Simulation summary

Ir2B (P63/mmc) was studied in r²SCAN+SOC, where its calculated band gap equals 0.00 eV.